Computed values

Compound & Symmetry & System & Functional & Result \\
\hline
trigonal Zn8Te7S & P3m1, trigonal & - & PET-OMat-S (machine-learned potential) & G_VRH 23.01 GPa; aggregate Young's modulus Y (VRH) 59.04 GPa; maximum zone-centre phonon frequency ω_max of the modelled cell 257.5 cm-1; mixing energy relative to ZnS and ZnTe in the P63mc structure 20.34 meV per atom; Poisson's ratio (Voigt–Reuss–Hill average) 0.283; polycrystalline longitudinal sound velocity 3.780 km/s \\
orthorhombic Y2Ir2Cu & Immm, orthorhombic & -1.5% uniaxial strain along [010] & MACE-MPA-0 (machine-learned potential) & cell volume per atom 19.9 Å^3/atom \\